Computed values

Task: estimate the DFT (PBEsol) result for a SrTi2As2O(0 0 1) slab (P4/mmm, tetragonal).
Answer: surface formation energy 0.61 J m⁻²

Q: What does r²SCAN+rVV10 give for Li3Sn4Se8 (C2/m, monoclinic)?
A: The plasma energy along the a direction is 3.56 eV, the b-axis plasma frequency is 2.70 eV, the intraband plasma frequency for c-axis polarisation is 3.40 eV and the max. eigenvalue of the ωp tensor is 3.57 eV.

Task: estimate the Boltzmann equation in r²SCAN+rVV10 result for LiHgI3 (Cmc21).
Answer: average phonon broadening relative to mode frequency at 300 K from the BTE with the r2SCAN functional 18.76 %

Task: estimate the a photodiode's simulation (drift-diffusion, with G0W0's gap and AMSET on r²SCAN's bands) result for Ca7SiN6 (Pbcn, orthorhombic) (wavelength: 355, thickness: 2000, diameter: 50, bias: 3, gap: G0W0, bands: semilocal).
Answer: photodiode cut-off frequency 1.77 GHz, QE at 355 nm 95 %, bandwidth-efficiency product 1.68 GHz and photodiode saturation current density 256.4 A/cm²

Q: What does Boltzmann equation in the hybrid HSE06 give for Na2MgSnS4 (I-4, tetragonal)?
A: The relative coherence contribution to the lattice thermal conductivity at 300 K (BTE, HSE06) is 9.28 %, the κL anisotropy (max/min) at 300 K from the HSE06 phonon BTE is 1.14, the smallest principal value of the HSE06 BTE lattice thermal conductivity tensor at 300 K is 2.23 W/(m·K), the mode-averaged relative phonon linewidth ⟨Γ/ω⟩ (HSE06 + BTE, 300 K) is 3.33 % and the average lattice thermal conductivity at 300 K (HSE06) is 2.45 W/(m·K).

Task: estimate the r²SCAN, for the best-conducting or the mean polarisation result for Sc5Ga2Bi (I4/mcm, tetragonal) (remark: above a zero of ε1 at 0.65 eV that is too damped to count).
Answer: lowest plasmon energy (best-conducting or mean polarization) 14.32 eV

Q: What does r2SCAN meta-GGA give for Y2Pt3Cu (P6_3/mmc, hexagonal)?
A: The calculated energy gap is 0.00 eV.

Task: estimate the HSE06 hybrid DFT result for enargite-type copper thiophosphate.
Answer: calculated energy gap 2.24 eV

Task: estimate the r²SCAN+DMFT at 600 K with a fixed double counting result for Mg2MnGa3 (Cmcm, orthorhombic).
Answer: sensitivity of the electrical resistivity to a factor-of-ten decrease in the assumed scattering rate 13 % and κe(600 K) from paramagnetic DMFT 8.9 W/(m·K)

Task: estimate the HSE06 hybrid DFT result for hexagonal gadolinium indate.
Answer: phonon MFP at 50% of cumulative κL at 300 K from the HSE06 Boltzmann transport equation 122.5 nm and HSE06-BTE ratio of four-phonon to total scattering for heat-conducting modes at T = 300 K 3.6 %

Q: What does r2SCAN meta-GGA give for Hf4NbGe4 (Pnma, orthorhombic)?
A: The enthalpy of formation is -0.77 eV/atom.

Q: What does anisotropic Eliashberg theory in r²SCAN give for Li2BaMg10 (Fmmm, orthorhombic)?
A: The anisotropic Migdal–Eliashberg critical temperature Tc (r²SCAN, SOC-corrected where applicable) is 0.2 K.